| compound | space group | case | functional | remark | result |
|---|---|---|---|---|---|
| Hf2Mn3Fe | R-3m | +2% uniaxial strain along [0001], other dimensions held | HSE06 hybrid DFT | doubtful | total energy per atom referenced to zero strain 4.409 meV per atom; stress along the uniaxial loading direction (positive for tension) 3.688 GPa |
| AgInTe2 | I-42d | -2.4% biaxial strain in the (100) plane | DFT-LDA | - | total energy per atom referenced to zero strain 5.517 meV per atom; avg. in-plane stress (+ = tension) -1.152 GPa |